First-principles data

r²SCAN gives As2LaU (space group P4/mmm, #123) (remark: doubtful: it includes the strain energy of another functional's geometry) an energy of formation of -1.41 eV per atom.
r2SCAN+D3(BJ)-ATM+SOC predicts that CdZn4Se2Te3 (space group Cm) (remark: doubtful: it includes the strain energy of another functional's geometry) has an energy of formation of -0.63 eV per atom.
WC gives GeN4Si2 (space group P2_1/m, #11) (remark: doubtful: it includes the strain energy of another functional's geometry) an energy of formation of -0.80 eV per atom.
GGA-PBEsol gives CdO3Zn2 (space group I4/mmm, #139) an energy of formation of -1.18 eV per atom.
r²SCAN gives La4PSb2As (space group Cmmm) an energy of formation of -1.62 eV per atom.
WC gives Ag2Al2SeS3 (space group C2) (remark: doubtful: it includes the strain energy of another functional's geometry) an energy of formation of -0.74 eV per atom.
rev-vdW-DF2 predicts that a sheet of Hf2Sn2PtSe10 (space group Cm) (1 layer) (remark: doubtful: it includes the strain energy of another functional's geometry) has an energy of formation of -0.64 eV per atom.
rVV10 predicts that FeCoNi2Pt4 (space group I4/mmm) (remark: doubtful: it includes the strain energy of another functional's geometry) has an energy of formation of -0.10 eV per atom.
optB86b-vdW predicts that indium tungstate (space group Pbcn, #60) (remark: doubtful: it includes the strain energy of another functional's geometry) has an energy of formation of -2.04 eV per atom.
TM gives HfIn4Rh6Ti (space group Amm2, #38) (remark: doubtful: it includes the strain energy of another functional's geometry) an energy of formation of -0.68 eV per atom.
MACE-MPA-0 (machine-learned potential) gives Ba2CoMn2NiP4 (space group C222, #21) an energy of formation of -0.83 eV per atom.
SevenNet-l3i5 (machine-learned potential) predicts that CoFe8Pt2Rh (space group C2/m, #12) has an energy of formation of -0.18 eV per atom.
r²SCAN gives a 2D form of Ag2Se4W (space group I-42m, #121) (1 ML) (remark: doubtful: it includes the strain energy of another functional's geometry) an energy of formation of -0.25 eV per atom.
WC predicts that Al2AsGa6Sb7 (space group Cm, #8) (remark: doubtful: it includes the strain energy of another functional's geometry) has an energy of formation of -0.14 eV per atom.
GGA-PBEsol predicts that Nb5TaTiV5 (space group P2/m, #10) has an energy of formation of 0.07 eV per atom.
PET-OMat-S (machine-learned potential) predicts that Nb2Sn2Te5SSe2 (space group Cm) (remark: doubtful: it includes the strain energy of another functional's geometry) has an energy of formation of -0.35 eV per atom.